Computed values

An Al dopant on a Ge site in GeSiCSn (P6₃mc) (1 in 8) was studied in DFT (r2SCAN), where its density of states within about 0.4 eV of the Fermi level equals 0.089 states/eV per atom.
ZrCuSiAs (P4/nmm) was studied in rSCAN, where its density of states within about 0.4 eV of the Fermi level equals 0.185 states/eV per atom.
A neutral O vacancy (next to 2 Ir and 1 Ti) in WTiIr2O8 (Immm) (24-atom cell) was studied in DFT (PBEsol), where its density of states within about 0.4 eV of the Fermi level equals 0.385 states/eV per atom.
A neutral Al vacancy (5-fold site) in SrAl4 (I4/mmm) (25-atom cell) was studied in LAK, where its density of states within about 0.4 eV of the Fermi level equals 0.280 states/eV per atom.
Mn₂Na₂CS (P4mm) was studied in DFT (PBEsol), where its density of states within about 0.4 eV of the Fermi level equals 0.690 states/eV per atom, its spin polarisation near the Fermi level equals -14.40 % and its largest spin moment on one atom equals 0.930 μB.
A Re dopant on a Mo site (site 1 of 2) in Mo₂Sn₂S₇Se (P3m1) (25% Re) was studied in DFT (LDA), where its density of states within about 0.4 eV of the Fermi level equals 0.266 states/eV per atom.
Within DFT (PBE), RuNbTi₄C₃N₃ (Pm) is found to have a density of states within about 0.4 eV of the Fermi level of 0.325 states/eV per atom and an energy of mixing from Ti4Nb2C3N3 and Ti4Ru2C3N3 in the Pm structure of -23.24 meV/atom.
diamond cubic Sn was studied in DFT (PBEsol), where its density of states within about 0.4 eV of the Fermi level equals 0.088 states/eV per atom.
Hf₃S₂Se₃Te (P3m1) was studied in LAK (remark: doubtful), where its density of states within about 0.4 eV of the Fermi level equals 0.117 states/eV per atom.
A neutral Co interstitial in cobalt nickel silicide CoNi₃Si₈ (Pm3̄m) (24-atom cell) was studied in DFT (r2SCAN), where its density of states within about 0.4 eV of the Fermi level equals 0.170 states/eV per atom.
Within DFT (r2SCAN), a B dopant on a C site in tetragonal LaC₂ (I4/mmm) (1 in 16) is found to have a density of states within about 0.4 eV of the Fermi level of 0.309 states/eV per atom.
Within DFT (PBE), a Ta dopant on a Nb site (site 2 of 2) in Nb₂Si₃C₅ (R3m) (16.7% Ta) is found to have a density of states within about 0.4 eV of the Fermi level of 0.346 states/eV per atom.
the zirconium chloride ZrCl₃ (P6₃/mcm) (under +1.6% of biaxial strain in the (0001) plane) was studied in optB88-vdW (remark: doubtful: the k-points may have missed a band edge, or a crossing of bands), where its density of states within about 0.4 eV of the Fermi level equals 0.494 states/eV per atom.
Within PW91, a Ga dopant on an Al site in full-Heusler AlMn₂V (25% Ga) (remark: doubtful) is found to have a density of states within about 0.4 eV of the Fermi level of 0.720 states/eV per atom, a net spin moment of the cell of 7.796 μB and a largest spin moment on one atom of 1.276 μB.
Al2Cu (Pmmm) was studied in r2SCAN+D4, where its density of states within about 0.4 eV of the Fermi level equals 0.312 states/eV per atom.
Within DFT (LDA), a neutral Co vacancy in cobalt nickel silicide CoNiSi₄ (R3̄m) (24-atom cell) is found to have a density of states within about 0.4 eV of the Fermi level of 0.255 states/eV per atom.
Within DFT (PBEsol), a neutral interstitial O atom in LiYCu₄ intermetallic (F4̄3m) (24-atom cell) is found to have a density of states within about 0.4 eV of the Fermi level of 0.435 states/eV per atom.
Within DFT (PBEsol), the niobium phosphide NbP (P6₃/mmc) is found to have a density of states within about 0.4 eV of the Fermi level of 0.411 states/eV per atom.
A neutral W-on-Zr antisite in ZrW2 (Fd-3m) (24-atom cell) was studied in rev-vdW-DF2, where its density of states within about 0.4 eV of the Fermi level equals 0.488 states/eV per atom.
A Cl dopant on a S site (site 2 of 3) in WTaS₃Se (P3m1) (1 in 12) was studied in PBE+D3(BJ), where its density of states within about 0.4 eV of the Fermi level equals 0.323 states/eV per atom.
Within DFT (PBEsol), body-centered cubic Li is found to have a density of states within about 0.4 eV of the Fermi level of 0.486 states/eV per atom.
A Hf dopant on a Ta site (site 2 of 2) in tantalum niobium carbide Ta₂Nb₄C₃ (Cm) (1 in 6) was studied in DFT (LDA), where its density of states within about 0.4 eV of the Fermi level equals 0.471 states/eV per atom.
Ge substituting for As (next to 4 Al) in GaAl5N3As3 (P3m1) (1 in 12) was studied in DFT (PBEsol), where its density of states within about 0.4 eV of the Fermi level equals 0.133 states/eV per atom.
Within DFT (PBEsol), neutral antisite Pd on the Zn sublattice in PdZnAl₄ intermetallic (R3̄m) (24-atom cell) is found to have a density of states within about 0.4 eV of the Fermi level of 0.320 states/eV per atom.